r²SCAN+rVV10 predicts that CaCuCl3 in C2/c, No. 15 has a hole mass (along c) of 2.0 m_e.
r²SCAN+U+rVV10 predicts that AgCrSnCl6 in P312, No. 149 has a hole mass (in the ab plane) of 1.4 m_e and a hole mass (along c) of 1.2 m_e.
r²SCAN+rVV10 gives Ba3AsN in C2/m, No. 12 a hole mass (at 28° from the normal to the ab plane) of 0.23 m_e, a hole mass (at 2° from [10−1]) of 0.59 m_e and a hole mass (along b) of 0.68 m_e.
r²SCAN+rVV10 gives C12H10Br2N2 in P21/c, No. 14 a hole mass (along b) of 3.1 m_e, a hole mass (at 3° from [101]) of 4.7 m_e and a hole mass (at 9° from [10−1]) of 11 m_e.
r²SCAN+rVV10 gives K3Ce3HfS8 in R-3m a hole mass (in the ab plane) of 46 m_e.
r²SCAN+rVV10 gives C8H12Cl3N5Os in C2/c, No. 15 a hole mass (at 9° from a) of 7.3 m_e, a hole mass (at 9° from the normal to the ab plane) of 19 m_e and a hole mass (along b) of 33 m_e.
r2SCAN predicts that K3Mo4O13F·3H2O in P-1, No. 2 has a hole mass (at 18° from c) of 31 m_e and a hole mass (at 20° from a) of 49 m_e.
r²SCAN+U gives Na4CrSbO6 in C2, No. 5 a hole mass (along b) of 11 m_e, a hole mass (at 6° from a) of 28 m_e and a hole mass (at 6° from the normal to the ab plane) of 46 m_e.
r²SCAN+rVV10 predicts that Bi2Po2Se in R-3m, No. 166 has a hole mass (in the ab plane) of 0.15 m_e and a hole mass (along c) of 0.087 m_e.
r²SCAN+rVV10 gives C15H10CdO6 in P2/c, No. 13 a hole mass (along c) of 1.7 m_e and a hole mass (along b) of 1.8 m_e.
r2SCAN predicts that DyScO2Se in P21/m, No. 11 has a hole mass (along b) of 0.31 m_e, a hole mass (at 8° from [101]) of 1.9 m_e and a hole mass (at 17° from [10−1]) of 13 m_e.
r²SCAN+rVV10 gives Cs2La2US6 in C2/m, No. 12 a hole mass (along b) of 15 m_e and a hole mass (at 3° from a) of 38 m_e.
r²SCAN+rVV10 gives K2Y2US6 in C2/m, No. 12 a hole mass (along b) of 37 m_e.
r²SCAN+rVV10 gives platinum(IV) oxide (PtO2) in R-3m, No. 166 a hole mass (in the ab plane) of 4.0 m_e and a hole mass (along c) of 4.8 m_e.
r2SCAN gives BaCe(AsO4)2 in P-3, No. 147 a hole mass (in the ab plane) of 4.9 m_e and a hole mass (along c) of 4.4 m_e.
r²SCAN+rVV10 predicts that W2MoSe2S4 in P3m1, No. 156 has a hole mass (in the ab plane) of 0.54 m_e and a hole mass (along c) of 9.8 m_e.